formula  case  theory  remark  result
amorphous In-Zn oxide (In:Zn = 5:1)  O atom (bonded to 1 In and 3 Zn; 3.04 Å from the defect) at an O vacancy (charge +2; the missing O was bonded to 2 In and 1 Zn; nearest metals Zn at 2.3 Å, In at 2.5 Å, In at 2.9 Å, Zn at 3.2 Å and In at 3.2 Å)  DFT (r2SCAN)  not checked against measurements; a learned potential made the glass; without the cell's charged background, about 0.2 eV higher per unit of positive charge; with the core hole its sign may differ  O 1s BE shift (initial state only) vs. mean O BE of the defect-free film 0.57 eV; initial-state O 1s core-level binding energy shift relative to the same atom in the defect-free structure 0.30 eV
Ga-Zn-O in the amorphous phase (Ga:Zn at. ratio 1:1)  O atom (bonded to 2 Ga and 1 Zn; 2.92 Å from the defect) at an O vacancy (charge 0; the missing O was bonded to 3 Ga; nearest metals Ga at 1.6 Å, Ga at 1.7 Å, Ga at 2.4 Å, Zn at 3.0 Å and Zn at 3.4 Å)  DFT (r2SCAN)  not checked against measurements; a learned potential made the glass; with the core hole its sign may differ  O 1s BE shift (initial state only) vs. mean O BE of the defect-free film -0.01 eV; initial-state O 1s core-level binding energy shift relative to the same atom in the defect-free structure -0.10 eV
amorphous oxide with a metal composition of In:Ga:Zn = 5:1:6  O atom (bonded to 2 In and 1 Zn; 3.55 Å from the defect) at interstitial H (charge -1; as a hydroxyl; nearest metals Zn at 2.5 Å, Zn at 2.6 Å, Ga at 2.6 Å, Zn at 2.7 Å and Zn at 3.0 Å)  DFT (r2SCAN)  not checked against measurements; a learned potential made the glass; it may ionize in a larger cell; metals trap two of the electrons, and in HSE06 such forms are almost never as stable as charge +1; includes a lasting rearrangement of the glass; without the cell's charged background, about 0.2 eV higher per unit of positive charge; with the core hole its sign may differ  O 1s BE shift (initial state only) vs. mean O BE of the defect-free film -0.49 eV; initial-state O 1s core-level binding energy shift relative to the same atom in the defect-free structure 0.11 eV
Ga-Zn-O in the amorphous phase (Ga:Zn at. ratio 2:1)  O atom (neighbours Ga at 1.85 Å (which has 4 O), Ga at 1.86 Å (4 O), Zn at 1.99 Å (4 O)), defect-free, quenched sample 8  DFT (r2SCAN)  not checked against measurements; a learned potential made the glass  O 1s BE shift (initial state only) vs. mean O BE of the defect-free film 0.15 eV
In-Ga-O in the amorphous phase (In:Ga at. ratio 2:1)  O atom (bonded to 3 In; to 3 In and 1 Ga without the defect; 3.66 Å from the defect) at interstitial H (charge -1; as H on metal; nearest metals In at 2.0 Å, In at 2.0 Å, Ga at 3.0 Å, Ga at 3.2 Å and In at 3.5 Å)  DFT (r2SCAN)  not checked against measurements; a learned potential made the glass; usually not the lowest form at this charge; includes a lasting rearrangement of the glass; without the cell's charged background, about 0.2 eV higher per unit of positive charge; with the core hole its sign may differ  O 1s BE shift (initial state only) vs. mean O BE of the defect-free film -0.05 eV; initial-state O 1s core-level binding energy shift relative to the same atom in the defect-free structure -0.31 eV
amorphous oxide with a metal composition of In:Ga:Zn = 1:3:6  O atom (bonded to 1 In and 2 Ga; 3.62 Å from the defect) at an O vacancy (charge +2; the missing O was bonded to 1 Ga and 3 Zn; nearest metals Zn at 2.0 Å, Zn at 2.5 Å, Zn at 2.8 Å, Zn at 2.8 Å and Ga at 3.0 Å)  DFT (r2SCAN)  not checked against measurements; a learned potential made the glass; includes a lasting rearrangement of the glass; without the cell's charged background, about 0.2 eV higher per unit of positive charge; with the core hole its sign may differ  O 1s BE shift (initial state only) vs. mean O BE of the defect-free film -0.06 eV; initial-state O 1s core-level binding energy shift relative to the same atom in the defect-free structure 0.05 eV
glassy Ga$_{2}$O$_{3}$  O atom (bonded to 3 Ga; 3.54 Å from the defect) at an O vacancy (charge 0; the missing O was bonded to 3 Ga; nearest metals Ga at 1.6 Å, Ga at 1.7 Å, Ga at 1.8 Å, Ga at 3.2 Å and Ga at 3.4 Å)  DFT (r2SCAN)  not checked against measurements; a learned potential made the glass; with the core hole its sign may differ  O 1s BE shift (initial state only) vs. mean O BE of the defect-free film 0.20 eV; initial-state O 1s core-level binding energy shift relative to the same atom in the defect-free structure -0.21 eV
amorphous In-Zn oxide (In:Zn = 1:2)  O atom (bonded to 4 Zn; 2.98 Å from the defect) at an O vacancy (charge +2; the missing O was bonded to 4 Zn; nearest metals Zn at 2.0 Å, Zn at 2.4 Å, Zn at 2.8 Å, Zn at 2.8 Å and Zn at 3.1 Å)  DFT (r2SCAN)  not checked against measurements; a learned potential made the glass; includes a lasting rearrangement of the glass; without the cell's charged background, about 0.2 eV higher per unit of positive charge; with the core hole its sign may differ  O 1s BE shift (initial state only) vs. mean O BE of the defect-free film 0.80 eV; initial-state O 1s core-level binding energy shift relative to the same atom in the defect-free structure 0.40 eV
Ga-Zn-O in the amorphous phase (Ga:Zn at. ratio 5:1)  O atom (bonded to 2 Ga and 1 Zn; 3.01 Å from the defect) at an O vacancy with one H 2.2 Å away (charge -1; as H on metal; the missing O was bonded to 2 Ga and 1 Zn; the metals nearest to the vacant site are Ga at 1.6 Å, Ga at 1.7 Å, Zn at 2.4 Å, Ga at 3.0 Å and Ga at 3.1 Å)  DFT (r2SCAN)  not checked against measurements; a learned potential made the glass; metals trap two of the electrons; without the cell's charged background, about 0.2 eV higher per unit of positive charge; with the core hole its sign may differ  O 1s BE shift (initial state only) vs. mean O BE of the defect-free film -0.46 eV; initial-state O 1s core-level binding energy shift relative to the same atom in the defect-free structure -0.20 eV
In-Ga-O in the amorphous phase (In:Ga at. ratio 1:1)  O atom (bonded to 3 In and 1 Ga; 3.30 Å from the defect) at interstitial H (charge +1; as a hydroxyl; nearest metals In at 2.6 Å, In at 2.6 Å, In at 3.0 Å, In at 3.4 Å and In at 3.4 Å)  DFT (r2SCAN)  not checked against measurements; a learned potential made the glass; without the cell's charged background, about 0.2 eV higher per unit of positive charge; with the core hole its sign may differ  O 1s BE shift (initial state only) vs. mean O BE of the defect-free film 0.05 eV; initial-state O 1s core-level binding energy shift relative to the same atom in the defect-free structure 0.06 eV
Ga-Zn-O in the amorphous phase (Ga:Zn at. ratio 1:5)  O atom (bonded to 1 Ga and 3 Zn; 3.23 Å from the defect) at interstitial H (charge +1; as a hydroxyl; nearest metals Zn at 2.4 Å, Ga at 2.5 Å, Zn at 2.6 Å, Zn at 2.6 Å and Zn at 2.8 Å)  DFT (r2SCAN)  not checked against measurements; a learned potential made the glass; includes a lasting rearrangement of the glass; without the cell's charged background, about 0.2 eV higher per unit of positive charge; with the core hole its sign may differ  O 1s BE shift (initial state only) vs. mean O BE of the defect-free film -0.21 eV; initial-state O 1s core-level binding energy shift relative to the same atom in the defect-free structure -0.08 eV
amorphous oxide with a metal composition of In:Ga:Zn = 5:1:3  O atom (bonded to 4 In; 2.78 Å from the defect) (the higher in shift of 2 such) at an O vacancy (charge 0; the missing O was bonded to 4 In; nearest metals In at 1.8 Å, In at 1.9 Å, In at 1.9 Å, In at 3.6 Å and In at 3.7 Å)  DFT (r2SCAN)  not checked against measurements; a learned potential made the glass; with the core hole its sign may differ  O 1s BE shift (initial state only) vs. mean O BE of the defect-free film 0.41 eV; initial-state O 1s core-level binding energy shift relative to the same atom in the defect-free structure 0.18 eV
amorphous oxide with a metal composition of In:Ga:Zn = 3:2:1  O atom (bonded to 2 In, 1 Ga and 1 Zn; 3.01 Å from the defect) at an O vacancy holding one H (charge -1; as H on metal; the missing O was bonded to 2 In and 1 Ga; nearest metals Ga at 1.7 Å, In at 1.8 Å, In at 2.2 Å, Ga at 3.1 Å and Ga at 3.4 Å)  DFT (r2SCAN)  not checked against measurements; a learned potential made the glass; it may ionize in a larger cell; metals trap two of the electrons, and in HSE06 such forms are almost never as stable as charge +1; without the cell's charged background, about 0.2 eV higher per unit of positive charge; with the core hole its sign may differ  O 1s BE shift (initial state only) vs. mean O BE of the defect-free film 0.32 eV; initial-state O 1s core-level binding energy shift relative to the same atom in the defect-free structure 0.00 eV
In-Zn-O in the amorphous phase (In:Zn at. ratio 1:5)  O atom (bonded to 1 In and 3 Zn; 2.82 Å from the defect) at an O vacancy holding one H (charge +1; as H on metal; the missing O was bonded to 2 In and 2 Zn; nearest metals Zn at 2.0 Å, Zn at 2.0 Å, In at 2.2 Å, In at 2.9 Å and Zn at 3.2 Å)  DFT (r2SCAN)  not checked against measurements; a learned potential made the glass; without the cell's charged background, about 0.2 eV higher per unit of positive charge; with the core hole its sign may differ  O 1s BE shift (initial state only) vs. mean O BE of the defect-free film 0.34 eV; initial-state O 1s core-level binding energy shift relative to the same atom in the defect-free structure 0.07 eV
In-Ga-O in the amorphous phase (In:Ga at. ratio 1:2)  O atom (bonded to 2 In and 2 Ga; 3.42 Å from the defect) at interstitial H (charge -1; as a hydroxyl; nearest metals Ga at 2.3 Å, Ga at 2.5 Å, In at 2.5 Å, Ga at 2.9 Å and In at 3.0 Å)  DFT (r2SCAN)  not checked against measurements; a learned potential made the glass; metals trap two of the electrons, and in HSE06 such forms are almost never as stable as charge +1; includes a lasting rearrangement of the glass; without the cell's charged background, about 0.2 eV higher per unit of positive charge; with the core hole its sign may differ  O 1s BE shift (initial state only) vs. mean O BE of the defect-free film -0.05 eV; initial-state O 1s core-level binding energy shift relative to the same atom in the defect-free structure 0.26 eV
amorphous oxide with a metal composition of In:Ga:Zn = 3:1:1  O atom (bonded to 2 In and 1 Ga; 2.80 Å from the defect) at an O vacancy holding one H (charge +1; as H on metal; the missing O was bonded to 3 In and 1 Zn; nearest metals In at 2.1 Å, In at 2.2 Å, Zn at 2.2 Å, In at 2.4 Å and Ga at 2.9 Å)  DFT (r2SCAN)  not checked against measurements; a learned potential made the glass; without the cell's charged background, about 0.2 eV higher per unit of positive charge; with the core hole its sign may differ  O 1s BE shift (initial state only) vs. mean O BE of the defect-free film 0.03 eV; initial-state O 1s core-level binding energy shift relative to the same atom in the defect-free structure 0.15 eV
amorphous oxide with a metal composition of In:Ga:Zn = 2:1:3  O atom (bonded to 4 Zn; 3.05 Å from the defect) at an O vacancy (charge +2; the missing O was bonded to 1 In, 1 Ga and 2 Zn; nearest metals Zn at 2.2 Å, Ga at 2.3 Å, Zn at 2.4 Å, In at 2.6 Å and Zn at 3.4 Å)  DFT (r2SCAN)  not checked against measurements; a learned potential made the glass; without the cell's charged background, about 0.2 eV higher per unit of positive charge; with the core hole its sign may differ  O 1s BE shift (initial state only) vs. mean O BE of the defect-free film 0.02 eV; initial-state O 1s core-level binding energy shift relative to the same atom in the defect-free structure 0.07 eV
In-Zn-O in the amorphous phase (In:Zn at. ratio 2:1)  O atom (bonded to 3 In and 1 Zn; 3.88 Å from the defect) at an O vacancy holding two H (charge +2; as one H on metal and a hydroxyl; the missing O was bonded to 4 In; nearest metals In at 1.9 Å, In at 2.0 Å, In at 2.4 Å, In at 2.6 Å and In at 3.3 Å)  DFT (r2SCAN)  not checked against measurements; a learned potential made the glass; includes a lasting rearrangement of the glass; without the cell's charged background, about 0.2 eV higher per unit of positive charge; with the core hole its sign may differ  O 1s BE shift (initial state only) vs. mean O BE of the defect-free film -0.09 eV; initial-state O 1s core-level binding energy shift relative to the same atom in the defect-free structure -0.03 eV
amorphous In-Ga-Zn oxide (In:Ga:Zn = 2:1:2)  O atom (bonded to 1 In, 1 Ga and 1 Zn; 3.68 Å from the defect) at interstitial H (charge +1; as a hydroxyl; nearest metals Zn at 2.5 Å, In at 2.7 Å, Zn at 2.7 Å, In at 2.8 Å and In at 3.5 Å)  DFT (r2SCAN)  not checked against measurements; a learned potential made the glass; includes a lasting rearrangement of the glass; without the cell's charged background, about 0.2 eV higher per unit of positive charge; with the core hole its sign may differ  O 1s BE shift (initial state only) vs. mean O BE of the defect-free film -0.31 eV; initial-state O 1s core-level binding energy shift relative to the same atom in the defect-free structure -0.05 eV
amorphous In-Ga-Zn oxide (In:Ga:Zn = 10:1:1)  O atom (bonded to 3 In and 1 Zn; 3.40 Å from the defect) at an O vacancy holding one H (charge +1; as H on metal; the missing O was bonded to 3 In and 1 Zn; nearest metals In at 2.2 Å, In at 2.3 Å, Zn at 2.7 Å, In at 2.7 Å and Zn at 3.6 Å)  DFT (r2SCAN)  not checked against measurements; a learned potential made the glass; without the cell's charged background, about 0.2 eV higher per unit of positive charge; with the core hole its sign may differ  O 1s BE shift (initial state only) vs. mean O BE of the defect-free film 0.69 eV; initial-state O 1s core-level binding energy shift relative to the same atom in the defect-free structure 0.19 eV
amorphous oxide with a metal composition of In:Ga:Zn = 4:1:1  O atom (bonded to 2 In and 1 Ga; to 3 In and 1 Ga without the defect; 3.48 Å from the defect) at an O vacancy holding one H (charge -1; as H on metal; the missing O was bonded to 4 In; nearest metals In at 1.8 Å, In at 2.1 Å, In at 2.5 Å, In at 2.5 Å and Ga at 3.4 Å)  DFT (r2SCAN)  not checked against measurements; a learned potential made the glass; it may ionize in a larger cell; metals trap two of the electrons, and in HSE06 such forms are almost never as stable as charge +1; without the cell's charged background, about 0.2 eV higher per unit of positive charge; with the core hole its sign may differ  O 1s BE shift (initial state only) vs. mean O BE of the defect-free film 0.21 eV; initial-state O 1s core-level binding energy shift relative to the same atom in the defect-free structure -0.29 eV
amorphous In-Ga-Zn oxide (In:Ga:Zn = 2:3:1)  O atom (neighbours Ga at 1.84 Å (which has 4 O), Ga at 1.86 Å (4 O), In at 2.14 Å (5 O); 2.4 Å from the defect) at interstitial H (charge -1; as H on metal; nearest metals Ga at 1.9 Å, In at 1.9 Å, Ga at 3.0 Å, Ga at 3.2 Å and Ga at 3.3 Å)  DFT (r2SCAN)  not checked against measurements; a learned potential made the glass; usually not the lowest form at this charge; without the cell's charged background, about 0.2 eV higher per unit of positive charge; with the core hole its sign may differ  O 1s BE shift (initial state only) vs. mean O BE of the defect-free film -0.38 eV; initial-state O 1s core-level binding energy shift relative to the same atom in the defect-free structure -1.03 eV
amorphous Ga-Zn oxide (Ga:Zn = 1:2)  O atom (bonded to 4 Zn; 3.20 Å from the defect) at interstitial H (charge -1; as H on metal; nearest metals Zn at 1.6 Å, Zn at 1.7 Å, Ga at 2.7 Å, Zn at 3.0 Å and Ga at 3.5 Å)  DFT (r2SCAN)  not checked against measurements; a learned potential made the glass; usually not the lowest form at this charge; includes a lasting rearrangement of the glass; without the cell's charged background, about 0.2 eV higher per unit of positive charge; with the core hole its sign may differ  O 1s BE shift (initial state only) vs. mean O BE of the defect-free film -0.27 eV; initial-state O 1s core-level binding energy shift relative to the same atom in the defect-free structure -0.12 eV
In-Ga-O in the amorphous phase (In:Ga at. ratio 1:5)  O atom (bonded to 3 Ga; 2.27 Å from the defect) at an O vacancy with one H 2.9 Å away (charge -1; as H on metal; the missing O was bonded to 4 Ga; the metals nearest to the vacant site are Ga at 1.4 Å, Ga at 1.5 Å, Ga at 2.4 Å, Ga at 3.5 Å and Ga at 3.8 Å)  DFT (r2SCAN)  not checked against measurements; a learned potential made the glass; metals trap two of the electrons, and in HSE06 such forms are almost never as stable as charge +1; without the cell's charged background, about 0.2 eV higher per unit of positive charge; with the core hole its sign may differ  O 1s BE shift (initial state only) vs. mean O BE of the defect-free film -0.18 eV; initial-state O 1s core-level binding energy shift relative to the same atom in the defect-free structure -0.70 eV